First-principles data

| Crystal | Space group | System | Method | Remark | Result | measured |
|---|---|---|---|---|---|---|
| TaSnPt2S8 | P2/m | - | r2SCAN+D3(BJ) | - | calculated band gap Eg 0.0 eV | - |
| ordered Zr0.25Ti0.75O2 | C222 | - | SevenNet-0 (machine-learned potential) | - | cell volume per atom 13 Å³/atom | - |
| Li4SnH4 | I4/m | - | PBEsol | - | cell volume per atom 10 Å³/atom | - |
| In4AlGa3N7P | Pm | +1.5% biaxial strain in the (001) plane | PBE | - | lattice constant a 8.253 angstrom; b-axis length 3.508 angstrom; lattice constant c 8.248 angstrom; density 5.741 g cm⁻³; average nearest-neighbor distance 2.055 angstrom; smallest first-neighbour distance of phosphorus 2.288 angstrom | - |
| SrNbO2Se | P4/mmm | - | revTPSS | - | density of states N(E) averaged over approximately EF ± 0.2 eV 0.297 states/eV per atom | - |
| Pd2InAs | Pmn21 | - | r²SCAN | - | formation energy -0.5 eV/atom | - |
| CsLuS2 | P63/mmc | - | PBEsol | - | cell volume per atom 27 Å³/atom | - |
| CuPt-ordered Ga0.5Al0.5As | - | uniaxial [0001] strain of -1.5% | r²SCAN | - | electron effective mass m* 0.09 m₀ | - |
| Hf6AlSiC4 | P-6m2 | - | MACE-MPA-0 (machine-learned potential) | - | G_Hill 122.5 GPa; VRH Young's modulus 301.8 GPa; single-crystal elastic constant C11 351.7 GPa; single-crystal elastic constant C12 104.6 GPa; single-crystal elastic constant C13 108.6 GPa; single-crystal elastic constant C33 339.9 GPa | - |
| Ru2RhAgAl4 | R-3m | - | PW91 | - | density of states N(E) averaged over approximately EF ± 0.2 eV 0.393 states/eV per atom | - |
| SrFePt | Imma | - | PBE | doubtful: it includes the strain energy of another functional's geometry | formation energy -0.3 eV/atom | - |
| Pt2Pd2GeSi3 | Pm | - | r²SCAN | - | lattice constant a 5.651 angstrom; b-axis length 3.561 angstrom; lattice constant c 12.15 angstrom; density 10.32 g cm⁻³; average nearest-neighbor distance 2.443 angstrom; conventional unit cell angle β 90.21 degrees | - |
| AuGaO2 | P63/mmc | - | PET-OMAD-S (machine-learned potential) | - | cell volume per atom 12 Å³/atom | - |
| SiO2 | P6222 | - | r2SCAN+D4 | - | formation energy -3.1 eV/atom | SiO2 (amorphous, glass): formation enthalpy -903.49 kJ/mol |
| ordered W0.5Mo0.5 | Cmmm | -3.6% biaxial strain parallel to (001) | RPBE | - | cell volume per atom 15 Å³/atom | - |
| Pb3CdS4 | Pmmm | -1% biaxial strain in the (001) plane | SevenNet-0 (machine-learned potential) | - | strain energy per atom 1.434 meV/atom; mean biaxial stress (tension positive) -0.907 GPa | - |